Within r2SCAN+rVV10 on rescaled r2SCAN geometries, the V_Al–F complex in Al3Ru2 (I4/mmm, no. 139) (energetically most favorable Al site) (remark: not checked against measurements) is found to have a log10 of the vacancy concentration per host atom required to trap 50% of the F at 100 °C of -24.8, a log10 of the vacancy concentration per host atom required to trap 50% of the F at 400 °C of -14.0 and a log10 of the vacancy concentration per host atom required to trap 50% of the F at 800 °C of -9.0.

Within r2SCAN+rVV10 on rescaled r2SCAN geometries, one fluorine atom captured by a single vacancy in Al (Fm-3m, no. 225) (remark: not checked against measurements) is found to have a log10 of the vacancy concentration per host atom required to trap 50% of the F at 100 °C of -15.1, a log10 of the vacancy concentration per host atom required to trap 50% of the F at 400 °C of -8.5 and a log10 of the vacancy concentration per host atom required to trap 50% of the F at 800 °C of -5.5.

The V_Al–F complex in Al2Au (Fm-3m, no. 225) was studied in DFT-r2SCAN (remark: not checked against measurements; it has a very soft mode at the vacancy, so its vibrations are rough), where its log10 of the vacancy concentration per host atom required to trap 50% of the F at 100 °C equals -11.5, its log10 of the vacancy concentration per host atom required to trap 50% of the F at 400 °C equals -6.4 and its log10 of the vacancy concentration per host atom required to trap 50% of the F at 800 °C equals -4.1.

Within r2SCAN+rVV10 on rescaled r2SCAN geometries, F trapped at a vacancy of Si in TiSi2 (Fddd) (remark: not checked against measurements) is found to have a log10 of the vacancy concentration per host atom required to trap 50% of the F at 100 °C of -42.1, a log10 of the vacancy concentration per host atom required to trap 50% of the F at 400 °C of -23.5 and a log10 of the vacancy concentration per host atom required to trap 50% of the F at 800 °C of -14.9.